First-principles data

GeHf2O8Sn (space group Cmmm) by vdW-DF → electron effective mass 0.30 m_e
CuI4Li3 (space group Amm2) by r2SCAN+SOC → electron effective mass 0.29 m_e
C2H12Tl2N2 (space group P2_1/c) by r2SCAN+D3(BJ) (remark: doubtful) → electron effective mass 1.19 m_e
Sn2Sb2Te5 (space group P-3m1) by r2SCAN+rVV10 → electron effective mass 0.09 m_e
CFN (space group Pmmn), under an applied pressure of 1.5 GPa by TASK → electron effective mass 0.82 m_e
BiF6Tl (space group R-3) by r²SCAN → electron effective mass 0.70 m_e
C24H16S2 (space group P2_1/c) by SCC-DFTB+LJ (tight binding) (remark: doubtful) → electron effective mass 6.66 m_e
SnGeO4 (space group Cmmm), +2.4% biaxial strain in the (100) plane by mBEEF → electron effective mass 0.19 m_e
K2MgSSe3Zr (space group P1) by SCAN+rVV10 → electron effective mass 0.57 m_e
LaMnO6Sb (space group P312), under an applied pressure of 3 GPa by GGA-PBEsol → electron effective mass 1.13 m_e
C4H10F4GeS2 (space group P2_1/c), under an applied pressure of 4.5 GPa by MS0 → electron effective mass 2.48 m_e
Al2LiNaSe4 (space group I-42m), lattice parameters set to LiAgAl2Se4 values by r²SCAN → electron effective mass 0.24 m_e
CI4 (space group Cmc21) by r2SCAN+D3(BJ) → electron effective mass 1.35 m_e
silver dicyanamide (space group Pnma), under biaxial strain of +3% in the (001) plane, other dimensions fixed by r²SCAN (remark: doubtful) → electron effective mass 0.69 m_e
NbSe2Cl2, sheet, +1% uniaxial strain in its plane, at right angles to a shortest lattice vector by DFT-LDA → electron effective mass 1.40 m_e
digallium pentatelluride (space group I4/m), +1% strain applied along the [100] axis by DFT-LDA (remark: doubtful) → electron effective mass 0.18 m_e
CaF6Mn (space group Fm-3m) by OFR2 (remark: doubtful) → electron effective mass 4.95 m_e
C4H10F4PbS2 (space group P21/c) by r2SCAN+rVV10+SOC (remark: doubtful: the result may have an error that comes from the set-up or the analysis) → electron effective mass 5.13 m_e
MgPb3Sn2Te6 (space group P3m1) by r²SCAN → electron effective mass 0.15 m_e
AlAuBrI3 (space group P1) by optB88-vdW → electron effective mass 0.35 m_e
Kr (space group Im-3m) by SCAN → electron effective mass 0.53 m_e [measured: Kr (solid, Fm-3m): electron mass = 0.5 m_e (from Wannier series of methyl iodide impurity, impurity absorption spectra)]
NaNbO2 (space group P-6m2) by LAK → electron effective mass 1.08 m_e
Ba3Ge2O6Sr (space group P-3m1) by rSCAN → electron effective mass 0.77 m_e
ramsdellite titania, +3% strain applied along the [010] axis by r²SCAN → electron effective mass 2.76 m_e [measured: unstrained TiO2 (anatase, I41/amd): electron mass = 1 m_e (approximate)]